DFT results

| formula | symmetry | case | functional | remark | result |
|---|---|---|---|---|---|
| Ruddlesden-Popper K3Cu2F7 | - | - | SCAN+rVV10 | - | density of states within about 0.4 eV of the Fermi energy 0.173 states/eV per atom; degree of spin polarisation around EF -99.61 %; largest local spin magnetic moment μ_spin 0.785 Bohr magnetons |
| ordered Hf0.5Zr0.25Ti0.25Si2 | C222, no. 21 | point defect Al_Si (next to 2 Hf, 5 Si, 2 Ti and 1 Zr), 12.5% Al | DFT-PBEsol | - | density of states within about 0.4 eV of the Fermi energy 0.431 states/eV per atom |
| Mn2CoGa | F-43m | Ge substituting for Co, 1 in 8 | DFT-PBEsol | doubtful | density of states within about 0.4 eV of the Fermi energy 0.715 states/eV per atom; degree of spin polarisation around EF 30.66 %; total magnetization of the cell 15.88 Bohr magnetons; largest local spin magnetic moment μ_spin 2.638 Bohr magnetons |
| WAlO4 | Cmmm, no. 65 | point defect Sb_W, 1 in 4 | vdW-DF-cx | doubtful: the average over energy may be far from the value at the Fermi level itself, and can even change the other way | density of states within about 0.4 eV of the Fermi energy 0.235 states/eV per atom |